Computed values

Within PBE+D3(BJ), ordered InTe0.5Se0.5 (space group R3m, rhombohedral) (remark: without LO-TO splitting) is found to have a highest-frequency Γ mode without LO–TO splitting of 208 cm-1.

Within MACE-MPA-0 (machine-learned potential), the Pt-Pb compound PtPb4 (space group Ccce, orthorhombic) (remark: without LO-TO splitting) is found to have a highest-frequency Γ mode without LO–TO splitting of 97 cm-1.

ordered Cs0.5Rb0.5AuSe (space group Amm2, orthorhombic) was studied in PBE (remark: without LO-TO splitting), where its highest-frequency Γ mode without LO–TO splitting equals 221 cm-1.

ReCoSi2 (space group P21) was studied in MACE-MPA-0 (machine-learned potential) (remark: without LO-TO splitting), where its highest-frequency Γ mode without LO–TO splitting equals 420 cm-1.

RuSeTe (space group Pmn21) was studied in PBE (remark: without LO-TO splitting), where its highest-frequency Γ mode without LO–TO splitting equals 246 cm-1.

BaTiNi2Sb2 (barium titanium nickel antimonide) (space group R3m, rhombohedral) was studied in MACE-MPA-0 (machine-learned potential) (remark: without LO-TO splitting), where its highest-frequency Γ mode without LO–TO splitting equals 237 cm-1.

MnFeTe2 (manganese iron telluride) (space group P-3m1, trigonal) was studied in PET-OMat-S (machine-learned potential) (remark: without LO-TO splitting), where its highest-frequency Γ mode without LO–TO splitting equals 202 cm-1.

Within PET-OMat-S (machine-learned potential), CoNiCu (space group P3m1) (remark: without LO-TO splitting) is found to have a highest-frequency Γ mode without LO–TO splitting of 267 cm-1.

Cd3Br4Cl2 (space group P-1, triclinic) was studied in PET-OMat-S+D3(BJ) (machine-learned potential) (remark: without LO-TO splitting), where its highest-frequency Γ mode without LO–TO splitting equals 203 cm-1.

Within SevenNet-l3i5+D3(BJ) (machine-learned potential), In3Ga3S2Se4 (space group Cm, monoclinic) (remark: without LO-TO splitting) is found to have a highest-frequency Γ mode without LO–TO splitting of 289 cm-1.

Within PBEsol, Ga4AlP5 (space group R3m) (remark: without LO-TO splitting) is found to have a highest-frequency Γ mode without LO–TO splitting of 450 cm-1.

Within EAM (force field), the Co-Cu compound Co2Cu3 (space group Immm, orthorhombic) (remark: without LO-TO splitting) is found to have a highest-frequency Γ mode without LO–TO splitting of 288 cm-1.

Within MACE-MPA-0 (machine-learned potential), CaZrCo4Si4 (space group C2/m) (remark: without LO-TO splitting) is found to have a highest-frequency Γ mode without LO–TO splitting of 396 cm-1.

Within PET-OMat-S (machine-learned potential), the Fe-Co-Ni-Al compound FeCoNiAl (space group P4mm, tetragonal) (remark: without LO-TO splitting) is found to have a highest-frequency Γ mode without LO–TO splitting of 331 cm-1.

the Ru-Co-Ga-Al compound RuCoGaAl (space group P4mm, tetragonal) was studied in PBE (remark: without LO-TO splitting), where its highest-frequency Γ mode without LO–TO splitting equals 336 cm-1.

the W-Ag compound W4Ag (space group Fmmm, orthorhombic) was studied in EAM (force field) (remark: without LO-TO splitting), where its highest-frequency Γ mode without LO–TO splitting equals 227 cm-1.